First-principles data

Q: What does DFT (r2SCAN) give for ordered Re-for-Mo substitution (1 per 16 Mo sites) in Mo [Im-3m] (uncharged Mo15Re ordered cell, symmetry Pm-3m)?
A: The mean lattice constant a (of the host's cell) is 3.147 Å.

Task: estimate the RPBE result for an ordered alloy with Bi on 1 of 16 Cu sites in Cu [Fm-3m] (neutral Cu15Bi cell of symmetry Im-3m).
Answer: mean lattice constant a (of the host's cell) 3.778 Å

Task: estimate the DFT (PBEsol) result for ordered Nb-for-Ti substitution (1 per 8 Ti sites) in TiN [Fm-3m] (neutral Ti7NbN8 cell of symmetry Fm-3m).
Answer: mean lattice constant a (of the host's cell) 4.229 Å

Q: What does DFT (PBEsol) give for ordered Hf-for-W substitution (1 per 16 W sites) in W [Im-3m] (uncharged W15Hf ordered cell, symmetry Pm-3m)?
A: The mean lattice constant a (of the host's cell) is 3.167 Å.